{"formula": "Zn2Pt16Si9", "sg": "No. 1", "case": "dopants on nearby sites", "xc": "DFT (PBEsol)", "shortest distance between the two Zn atoms [Å]": 2.701}